Calculated properties

[r²SCAN] RbKLiAlF6 (space group Pnma): volume per atom = 13 Å³ per atom
[r²SCAN+rVV10] Co3TiS5 (space group P-3m1): mass density = 4.75 g/cm3, decomposition energy (negative if stable) = 15 meV atom⁻¹, cohesive energy per atom = 4.76 eV/atom, DOS at EF = 0.14 per eV per atom
[r²SCAN+U] Mn2IrO6 (space group Pbcn): largest atom-resolved magnetic moment = 2.77 μB, μ_0M_s = 0.67 T, abs(P(EF)) = 99 %, energy gain of the FM state over the most stable alternative spin configuration = 6 meV per magnetic atom
[r²SCAN+U+rVV10] Ba8CaCdSc2Ru2Mo2O24 (space group Pmm2): ΔEf = -2.8 eV/atom
[r²SCAN] YV5Co3 (space group Pmma): ΔEf = -0.1 eV/atom
[r²SCAN] Ca2Pd(PO4)2 (space group C2/m): mass density = 3.66 g/cm3, decomposition energy (negative if stable) = 37 meV atom⁻¹, cohesive energy per atom = 5.50 eV/atom
[HSE] RbTlGe2Te3 (space group P2_13): calculated direct band gap = 1.77 eV, calculated Eg^SOC = 1.47 eV
[r²SCAN+DMFT at 600 K with a fixed double counting, paramagnetic] NbSe4 (space group P4/mcc): Eg (DMFT, paramagnetic) = 0.0 eV, DFT+DMFT mass enhancement factor = 1.06, largest equal-time local moment along one axis in DMFT = 1.65 μB, largest screened local moment along one axis from paramagnetic DMFT = 0.08 μB